Calculated properties

[LAK on r2SCAN geometries] Ga-Zn-O in the amorphous phase (Ga:Zn at. ratio 1:1), Ga atom (neighbours O at 1.83, 1.85, 1.86 and 1.98 Å; nearest metal Zn at 3.01 Å; 3.7 Å from the defect) at interstitial H (charge +1; as a hydroxyl; nearest metals Ga at 2.4 Å, Zn at 2.4 Å, Ga at 3.0 Å, Zn at 3.1 Å and Zn at 3.5 Å) (remark: such values missed their lab check; a learned potential made the glass): ⁷¹Ga NMR quadrupolar coupling parameter C_Q = 22.5 MHz, η_Q = 0.65
[r2SCAN] In-Ga-Zn oxide (amorphous, 1:3:2 metal atomic ratio), Ga atom (bonded to 4 O; 3.77 Å from the defect) at interstitial H (charge +1; as a hydroxyl; nearest metals Zn at 2.3 Å, In at 2.6 Å, Ga at 2.8 Å, Zn at 2.9 Å and Ga at 2.9 Å) (remark: such values missed their lab check; a learned potential made the glass; includes a lasting rearrangement of the glass): ⁷¹Ga NMR quadrupolar coupling parameter C_Q = -8.8 MHz, η_Q = 0.75
[r2SCAN] amorphous In-Ga oxide (In:Ga = 2:1), Ga atom (neighbours O at 1.81, 1.82 and 1.85 Å; H at 1.65 Å; nearest metal In at 3.21 Å; 1.65 Å from the defect) at an O vacancy holding one H (charge +1; as H on metal; the missing O was bonded to 2 In and 1 Ga; nearest metals Ga at 1.9 Å, In at 2.1 Å, In at 2.7 Å, In at 3.3 Å and In at 3.5 Å) (remark: such values missed their lab check; a learned potential made the glass): ⁷¹Ga NMR quadrupolar coupling parameter C_Q = 9.2 MHz, η_Q = 0.51
[LAK on r2SCAN geometries] amorphous In-Ga-Zn oxide (In:Ga:Zn = 5:1:6), Ga atom (bonded to 4 O; 3.52 Å from the defect) at an O vacancy holding one H (charge +1; as H on metal; the missing O was bonded to 3 In; nearest metals In at 2.1 Å, In at 2.3 Å, In at 2.5 Å, Zn at 3.4 Å and In at 3.5 Å) (remark: such values missed their lab check; a learned potential made the glass): ⁷¹Ga NMR quadrupolar coupling parameter C_Q = 27.4 MHz
[HSE06 on r2SCAN geometries] amorphous In-Ga-Zn oxide (In:Ga:Zn = 1:4:1), Ga atom (bonded to 4 O at 1.82 to 1.89 Å) (the higher in coupling of 2 such), defect-free, quenched sample 6 (remark: such values missed their lab check; a learned potential made the glass): ⁷¹Ga NMR quadrupolar coupling parameter C_Q = -17.4 MHz
[r2SCAN] In-Ga-O in the amorphous phase (In:Ga at. ratio 1:2), Ga atom (bonded to 5 O; 3.35 Å from the defect) at an O vacancy (charge +2; the missing O was bonded to 2 In and 1 Ga; nearest metals In at 2.2 Å, In at 2.3 Å, Ga at 2.8 Å, Ga at 3.3 Å and Ga at 3.5 Å) (remark: such values missed their lab check; a learned potential made the glass; includes a lasting rearrangement of the glass): ⁷¹Ga NMR quadrupolar coupling parameter C_Q = 23.5 MHz, η_Q = 0.58
[LAK on r2SCAN geometries] In-Ga-Zn oxide (amorphous, 3:2:1 metal atomic ratio), Ga atom (bonded to 4 O; 3.58 Å from the defect) at interstitial H (charge +1; as a hydroxyl; nearest metals Zn at 2.4 Å, In at 2.6 Å, Zn at 2.8 Å, Ga at 3.2 Å and Ga at 3.4 Å) (remark: such values missed their lab check; a learned potential made the glass): ⁷¹Ga NMR quadrupolar coupling parameter C_Q = 22.2 MHz
[r2SCAN] amorphous In-Ga-Zn oxide (In:Ga:Zn = 10:1:1), Ga atom (bonded to 5 O; 2.48 Å from the defect) at interstitial H (charge -1; as a hydroxyl; nearest metals Ga at 2.5 Å, In at 2.7 Å, In at 2.9 Å, In at 2.9 Å and In at 2.9 Å) (remark: such values missed their lab check; a learned potential made the glass; metals trap two of the electrons, and in HSE06 such forms are almost never as stable as charge +1; the sign means little, as η is near 1): ⁷¹Ga NMR quadrupolar coupling parameter C_Q = -13.8 MHz, η_Q = 0.92
[r2SCAN] amorphous Ga2O3, Ga atom (bonded to 4 O; 2.32 Å from the defect) at interstitial H (charge -1; as H on metal; nearest metals Ga at 1.6 Å, Ga at 2.3 Å, Ga at 3.0 Å, Ga at 3.1 Å and Ga at 3.2 Å) (remark: such values missed their lab check; a learned potential made the glass; usually not the lowest form at this charge): ⁷¹Ga NMR quadrupolar coupling parameter C_Q = -18.1 MHz, η_Q = 0.87
[HSE06 on r2SCAN geometries] Ga-Zn-O in the amorphous phase (Ga:Zn at. ratio 1:2), Ga atom (bonded to 4 O; 3.63 Å from the defect) at an O vacancy (charge 0; the missing O was bonded to 1 Ga and 3 Zn; nearest metals Ga at 1.4 Å, Zn at 2.0 Å, Zn at 2.4 Å, Zn at 2.5 Å and Ga at 3.4 Å) (remark: such values missed their lab check; a learned potential made the glass; includes a lasting rearrangement of the glass): ⁷¹Ga NMR quadrupolar coupling parameter C_Q = 14.9 MHz
[r2SCAN] Ga-Zn-O in the amorphous phase (Ga:Zn at. ratio 2:1), Ga atom (bonded to 4 O; 3.59 Å from the defect) at an O vacancy holding one H (charge +1; as H on metal; the missing O was bonded to 2 Ga and 1 Zn; nearest metals Ga at 1.6 Å, Zn at 2.4 Å, Ga at 2.4 Å, Ga at 3.1 Å and Ga at 3.1 Å) (remark: such values missed their lab check; a learned potential made the glass): ⁷¹Ga NMR quadrupolar coupling parameter C_Q = 10.7 MHz, η_Q = 0.89
[r2SCAN] amorphous In-Ga-Zn oxide (In:Ga:Zn = 1:2:1), Ga atom (bonded to 4 O; 3.54 Å from the defect) at an O vacancy (charge +2; the missing O was bonded to 1 In, 2 Ga and 1 Zn; nearest metals In at 2.2 Å, Ga at 2.3 Å, Ga at 2.3 Å, Zn at 2.4 Å and Ga at 3.2 Å) (remark: such values missed their lab check; a learned potential made the glass; includes a lasting rearrangement of the glass): ⁷¹Ga NMR quadrupolar coupling parameter C_Q = 15.1 MHz, η_Q = 0.66